Task: estimate the r²SCAN+rVV10 result for orthorhombic LaY₃PtCu₃ (Pmm2, no. 25).
Answer: density of states within about 0.4 eV of the Fermi level 0.741 states/eV per atom and energy of mixing from Y4PtCu3 and La4PtCu3 in the Pmm2 structure 9.267 meV/atom

Q: What does DFT-r2SCAN give for Fe substituting for Pt in CaPtIn5 (P4/mmm) (1 in 4)?
A: The substitution energy is 2.21 eV.